First-principles data

DFT (PBEsol) run on NiMoNb2Ti2 (space group P4mm) finished: lowest Γ-point phonon frequency excluding acoustic modes (imaginary reported as negative) = 75.90 cm-1
SevenNet-0 (machine-learned potential) run on NiPt4Fe4 (space group I4/mmm) finished: lowest Γ-point phonon frequency excluding acoustic modes (imaginary reported as negative) = 18.39 cm-1